First-principles data

When a (110) film of PtAl (about 9 Å thick, with In for the outermost Al) is calculated with r²SCAN, the workfunction is 4.0 eV.
When the (110) surface of Ti5RhPd4 in P4/mmm (8.0 Å film) is calculated with r²SCAN, the workfunction is 4.2 eV.
When Pt$_{5}$Cu$_{6}$Zn(001) surface in Immm (5.7-Å-thick slab) is calculated with vdW-DF3-opt2, the workfunction is 5.5 eV.
We ran LDA on the (0001) surface of Sc3S2 in R-3c (11.7 Å film) and found that its workfunction is 4.3 eV.
We ran r²SCAN on germanium on the antimony site (site 3 of 4) in a sheet of In$_{2}$Sb$_{4}$Se$_{4}$Te$_{5}$ (Ge doping level: 12.5%) (remark: doubtful) and found that its workfunction is 5.4 eV.
When NpPt(010) surface in Cmcm (15.4-Å-thick slab) is calculated with r²SCAN (remark: doubtful: the cells may be in different spin or electronic states, so their differences needn't come from the stated change), the workfunction is 3.1 eV.
When an isolated sheet of NbTe$_{5}$ in Cmcm (layer number N = 1) is calculated with rVV10, the workfunction is 4.3 eV.
We ran r²SCAN on MgCu$_{4}$P$_{2}$(001) surface in P4$_{2}$/mnm (5.6-Å-thick slab) and found that its workfunction is 5.0 eV.
We ran PBEsol on a thin (10$\bar{1}$0)-oriented layer of BaSr$_{2}$Au$_{6}$ (~7 Å slab cut parallel to the {11-20} planes of the hexagonal parent structure) and found that its workfunction is 3.6 eV.
We ran r2SCAN+SOC on ZrNb$_{3}$CN$_{3}$(11$\bar{2}$0) surface in P3m1 (4.6-Å-thick slab) and found that its workfunction is 3.9 eV.
We ran LDA on an isolated sheet of TiS$_{5}$ in Cmcm (3 ML) and found that its workfunction is 5.3 eV.
When Ca$_{4}$Ag$_{2}$ZnGa(11$\bar{2}$0) surface in R$\bar{3}$m (5.1-Å-thick slab) is calculated with WC, the workfunction is 1.9 eV.